First-principles data

HSE06 ΔSCF on r2SCAN+rVV10 geometries gives an N atom (in Cl2H3N2Si; bonded to 2 H and N; accepting an H bond from N, donating an H bond to N) of the adsorbed product of the step N-SiCl3* + N2H4 → N-SiCl2(NHNH2)* + HCl (earlier: SiCl4 binds at N-H and loses Cl as HCl) on (0001) surface of β-Si3N4 with NH2 and NH coverages of 6.0 and 6.0 nm⁻² (at a coverage of 0.67/nm²) (remark: its lab check passed, but had no case like this; the product may have lower forms) a core-level N 1s binding energy (from the vacuum level of the adsorbate-free surface, calibrated to one measured line) of 404.51 eV and a core-level N 1s binding-energy shift (relative to the substrate's own line) of 4.07 eV.